Computed values

crystal & system & method & remark & harmonic wavenumber [cm-1] \\
\hline
OH-terminated α-cristobalite SiO$_2$(101) with 4.9 single Si-OH groups per nm² & band of the O-H stretch of OH bonded to Hf and Si (one mode per cell) at the reacting site after the step O-HfCl2(OH)* + H2O → O-HfCl(OH)2* + HCl (earlier: HfCl4 binds at O-H and loses Cl as HCl, then H2O replaces the grafted group's Cl with OH, releasing HCl), 1.6 nm² cell & GGA-PBEsol & such values missed their lab check in r2SCAN+rVV10; the product may have lower forms & 3590 \\